Computed values

monoclinic HfO<sub>2</sub>, Au replacing Hf (AuHf), charge -3 by r2SCAN => Bader effective charge of an individual O atom at a distance of 2.0 Å from the defect center -1.16 e, Bader effective charge of an individual O atom at a distance of 2.2 Å from the defect center -1.14 e, Bader effective charge of an individual O atom at a distance of 2.4 Å from the defect center -1.29 e, Bader effective charge of an individual O atom at a distance of 2.5 Å from the defect center -1.23 e, O Bader charge averaged over 2 atoms located 2.8 Å from the center of the defect -1.29 e, Bader effective charge of an individual O atom at a distance of 2.9 Å from the defect center -1.31 e
alpha-Al<sub>2</sub>O<sub>3</sub>, defect pair of an O self-interstitial and an O self-interstitial (O<sub>i</sub>–O<sub>i</sub>), charge 0, atom: O with 1 O at 1.38 Å and 2 Al at 1.75 to 1.80 Å, part of the defect by r2SCAN => ground-state Bader charge of O -0.86 e, shift in the QTAIM atomic charge of O from its value in the defect-free crystal 0.81 e
alpha-quartz SiO2 [P3221], interstitial Si, charge +2 by r2SCAN => Bader effective charge of an individual O atom at a distance of 4.5 Å from the defect center -1.61 e, Bader effective charge of an individual Si atom at a distance of 4.6 Å from the defect center 3.22 e, Bader effective charge of an individual Si atom at a distance of 4.7 Å from the defect center 3.22 e
hydroxyl-terminated wurtzite ZnO(0001) with bridging OH at a surface density of 5.6 nm⁻², surface O atom (bonded to H and 2 Zn; donating an H bond to F; 0.2 Å above the adsorbate-free surface's top heavy atom) beside reacted HF (split into F (on Zn) and H (on O)), coverage 0.92 per nm² by r²SCAN on r²SCAN+rVV10 geometries (remark: the slab has an unscreened polarization field; other products may be lower) => ground-state Bader charge of O -1.31 e, O Bader charge (core-hole state, incl. hole charge) -0.81 e
HfZrO<sub>4</sub> [Pc], Y replacing Zr (YZr), polar orthorhombic phase, Hf and Zr in alternate (001) planes, charge -1 by r2SCAN => O Bader charge averaged over 2 atoms located 2.2 Å from the center of the defect -1.35 e, O Bader charge averaged over 4 atoms located 2.3 Å from the center of the defect -1.34 e, Bader effective charge of an individual O atom at a distance of 2.4 Å from the defect center -1.34 e, Bader effective charge of an individual O atom at a distance of 3.1 Å from the defect center -1.33 e, Bader effective charge of an individual Hf atom at a distance of 3.4 Å from the defect center 2.65 e, Hf Bader charge averaged over 3 atoms located 3.5 Å from the center of the defect 2.65 e
bixbyite In<sub>2</sub>O<sub>3</sub>, Ag replacing In (AgIn), charge +2, on the In site with 6 O at 2.18 Å, atom: O with 1 Ag at 2.04 Å and 3 In at 2.21 to 2.29 Å, 2.0 Å from the defect by r2SCAN => ground-state Bader charge of O -1.06 e
(-111)-oriented monoclinic ZrO<sub>2</sub> after surface hydroxylation (4.5 × 10¹⁴ OH/cm² in bridging sites), surface O atom (bonded to H and Zr; accepting an H bond from N; 0.8 Å above the adsorbate-free surface's top heavy atom) beside intact adsorbed aniline, coverage 0.75 per nm² by r²SCAN on r²SCAN+rVV10 geometries (remark: a bond of the surface opens) => ground-state Bader charge of O -1.28 e, O Bader charge (core-hole state, incl. hole charge) -0.79 e
p(2×2)-O/Ir(111) (0.25 ML, fcc hollow), O atom (bonded to S, and to Ir of the surface; one of 2 alike) of intact adsorbed SO2, coverage 0.98 per nm² by r²SCAN on r²SCAN+rVV10 geometries (remark: a bond of the surface opens) => ground-state Bader charge of O -1.17 e, O Bader charge (core-hole state, incl. hole charge) -0.75 e, increase in the adsorbate's Bader electron population with the core hole (an overestimate of the charge transfer) 0.59
clean amorphous InGaZnO<sub>4</sub> surface, surface O atom (bonded to Ga and 2 In; 2.9 Å below the adsorbate-free surface's top heavy atom) beside reacted (3-dimethylaminopropyl)dimethylindium (split into C6H15InN (on O) and CH3 (on In)), coverage 0.86 per nm² by r²SCAN on r²SCAN+rVV10 geometries (remark: one small patch, and a learned potential made the glass; other products may be lower) => ground-state Bader charge of O -1.26 e, O Bader charge (core-hole state, incl. hole charge) -0.79 e
bare MgO(100), O atom (bonded to H and O, and to Mg of the surface; donating an H bond to O; one of 2 alike) of intact adsorbed H2O2, coverage 0.71 per nm² by r²SCAN on r²SCAN+rVV10 geometries (remark: less sure, as electrons probably drifted into a level that the hole pulls down) => O Bader charge (core-hole state, incl. hole charge) -0.43 e, increase in the adsorbate's Bader electron population with the core hole (an overestimate of the charge transfer) 0.34